Computed values

Compound & Space group & System & measured & Method & Remark & Theoretical VBM–CBM gap [eV] \\
\hline
Cd2 Pb2 Sn1 Te5 & R3m & - & - & HSE & - & 0.00 \\
Tl5Br4I & C2/m & -1.5% biaxial strain in the (001) plane & - & HSE & - & 2.66 \\
beta-gallium sesquiselenide & - & +1% uniaxial deformation along [001] & unstrained Ga2Se3 (β, Cc): band gap 2.04 eV (77 K, indirect, electroabsorption) & DFT-LDA & - & 0.98 \\
Br5 Cs2 I1 Mo1 & I4mm & biaxially strained by -2.25% in the (001) plane & - & PBEsol+DMFT & - & 0.00 \\
Al5 Ga3 N7 P1 & P3m1 & - & - & revPBE0 & doubtful: the run may have ended in a false, metastable or unconverged electronic or spin state & 0.74 \\
1T-niobium(IV) selenide & P-3m1 & +1.2% uniaxial deformation along [1-100] & unstrained NbSe2 (P63/mmc): band gap 0 eV (a metal, no gap) & r2SCAN+rVV10+SOC & - & 0.00 \\
Ca1 O6 Sn2 Sr1 & P4/mmm & using the BaCaSn2O6 cell parameters & - & r²SCAN & - & 2.02 \\
Al5 In1 P5 Sb1 & Cm & - & - & evGW0@r2SCAN & - & 1.66 \\